When ZnSnN2 (Pmc21) is calculated with r²SCAN+rVV10, the ρ_calc is 6.61 g/cc, the energy above the lowest-energy combination of other phases is -107 meV atom⁻¹ and the E_coh per atom is 3.84 eV/atom.
When YMn2Si2 (I4/mmm, no. 139) is calculated with r2SCAN, the formation energy from the elements is -0.6 eV/atom.